Simulation summary

At the PBE0 level, wolframite-type InVO4 (No. 13) (biaxial ε_∥ = -1%, (100) plane) shows a calculated band gap of 3.84 eV. According to hybrid DFT (HSE06), La2GaTe (No. 123) has a density of states within about 0.2 eV of the Fermi level of 0.719 states/eV per atom, a mean Fermi velocity of 3.529 10⁵ m/s and an energy relative to the Cmcm structure of 88.64 meV/atom.